Computed values

crystal; symmetry; system; method; result
Cs3GaSe3; P21/c, No. 14; As incorporated on the Se sublattice; r2SCAN+rVV10, against HSE06's band edges; "donor depth below E_c 2.49 eV; dopant acceptor level above the VBM 1.48 eV; depth of the deepest CTL from the closest band edge 1.48 eV"
Rb2PdS2; Immm, No. 71; P incorporated on the S sublattice; r2SCAN+rVV10, against HSE06's band edges; "donor depth below E_c 1.93 eV; E_A − E_V 1.63 eV; depth of the deepest CTL from the closest band edge 0.65 eV"
Y2TeS2; Immm, No. 71; H interstitial; r2SCAN, against HSE06's band edges; "donor depth below E_c 1.16 eV; acceptor level of interstitial hydrogen above the valence-band maximum 1.46 eV; depth of the deepest CTL from the closest band edge 1.16 eV"
Cu2AlRhO4; R-3m, No. 166; H interstitial; r2SCAN, against HSE06's band edges; "donor depth below E_c 1.56 eV; acceptor level above the VBM 2.07 eV; depth of the deepest CTL from the closest band edge 1.20 eV"
lutetium(III) telluride (Lu2Te3); R-3, No. 148; H interstitial; r2SCAN+rVV10, against HSE06's band edges; "donor depth below E_c 0.97 eV; acceptor level of interstitial hydrogen above the valence-band maximum 0.52 eV; depth of the deepest CTL from the closest band edge 0.52 eV"
Ta2NbCl7; I4/m; interstitial H; r2SCAN+rVV10, against HSE06's band edges; "donor depth below E_c 0.64 eV; depth of the deepest CTL from the closest band edge 0.64 eV"
Cu2Hg3Cl8; R-3m, No. 166; H interstitial; r2SCAN+rVV10, against HSE06's band edges; "donor depth below E_c 0.36 eV; acceptor level of interstitial hydrogen above the valence-band maximum 1.49 eV; depth of the deepest CTL from the closest band edge 0.36 eV"
CuSe3Br; Pmna; interstitial H; r2SCAN+rVV10, against HSE06's band edges; "donor depth below E_c 1.26 eV; acceptor level above the VBM 0.86 eV; depth of the deepest CTL from the closest band edge 0.86 eV"
RbBa3(N3)Te3; P2/m; interstitial H; r2SCAN, against HSE06's band edges; "donor depth below E_c 1.47 eV; acceptor level above the VBM 1.50 eV; depth of the deepest CTL from the closest band edge 1.03 eV"
calcium antimonide (Ca3Sb2); Pnma, No. 62; H interstitial; r2SCAN, against HSE06's band edges; "donor depth below E_c 1.32 eV; acceptor level of interstitial hydrogen above the valence-band maximum 0.29 eV; depth of the deepest CTL from the closest band edge 0.29 eV"
defect chalcopyrite cadmium thioaluminate; -; P incorporated on the S sublattice; r2SCAN, against HSE06's band edges; "donor depth below E_c 2.54 eV; E_A − E_V 2.13 eV; depth of the deepest CTL from the closest band edge 1.80 eV"
vacancy-ordered double perovskite Rb2TiI6; -; H interstitial; r2SCAN+rVV10, against HSE06's band edges; "donor depth below E_c 0.54 eV; acceptor level above the VBM 1.51 eV; depth of the deepest CTL from the closest band edge 0.54 eV"
In2ZrI6; P21/c, No. 14; H interstitial; r2SCAN+rVV10, against HSE06's band edges; "donor depth below E_c 1.05 eV; acceptor level of interstitial hydrogen above the valence-band maximum 0.81 eV; depth of the deepest CTL from the closest band edge 0.81 eV"
cubic boron phosphide; -; H interstitial; r2SCAN, against HSE06's band edges; "donor depth below E_c 0.73 eV; acceptor level of interstitial hydrogen above the valence-band maximum 1.23 eV; depth of the deepest CTL from the closest band edge 0.73 eV"
LiSr2NI2; P-3m1, No. 164; Te incorporated on the I sublattice; r2SCAN+rVV10, against HSE06's band edges; "donor depth below E_c 2.34 eV; acceptor level above the VBM 0.71 eV; depth of the deepest CTL from the closest band edge 0.71 eV"
copper(I) phosphate (Cu3PO4); C2/c, No. 15; H interstitial; r2SCAN, against HSE06's band edges; "donor depth below E_c 1.90 eV; acceptor level of interstitial hydrogen above the valence-band maximum 1.75 eV; depth of the deepest CTL from the closest band edge 0.58 eV"
MgSb2As2; P41212, No. 92; H interstitial; a hydrogen-like model (on r2SCAN's band mass); "donor depth below E_c 0.01 eV; depth of the deepest CTL from the closest band edge 0.01 eV"
LiBaIn2I5; Cmc21, No. 36; H interstitial; r2SCAN+rVV10, against HSE06's band edges; "donor depth below E_c 1.21 eV; acceptor level above the VBM 1.33 eV; depth of the deepest CTL from the closest band edge 1.21 eV"
Ca3Mg2Sb2Te2; R-3m; interstitial H; r2SCAN, against HSE06's band edges; "donor depth below E_c 1.01 eV; acceptor level above the VBM 0.76 eV; depth of the deepest CTL from the closest band edge 0.76 eV"
MgBe2N2; Pnma, No. 62; C incorporated on the N sublattice; r2SCAN+rVV10, against HSE06's band edges; "donor depth below E_c 4.66 eV; E_A − E_V 1.37 eV; depth of the deepest CTL from the closest band edge 1.37 eV"
sulvanite Cu3NbTe4; -; H interstitial; r2SCAN+rVV10, against HSE06's band edges; "donor depth below E_c 0.93 eV; acceptor level above the VBM 0.90 eV; depth of the deepest CTL from the closest band edge 0.62 eV"
Li2Ca3S4; R-3m, No. 166; Na incorporated on the Ca sublattice; r2SCAN, against HSE06's band edges; "donor depth below E_c 3.78 eV; E_A − E_V 0.33 eV; depth of the deepest CTL from the closest band edge 0.33 eV"
PdP2H2; P21/c, No. 14; native H interstitial; r2SCAN+rVV10, against HSE06's band edges; "donor depth below E_c 0.87 eV; acceptor level of interstitial hydrogen above the valence-band maximum 1.32 eV; depth of the deepest CTL from the closest band edge 0.87 eV"
LiYTe2; I41/amd; interstitial H; r2SCAN+rVV10, against HSE06's band edges; "donor depth below E_c 0.69 eV; acceptor level of interstitial hydrogen above the valence-band maximum 0.86 eV; depth of the deepest CTL from the closest band edge 0.69 eV"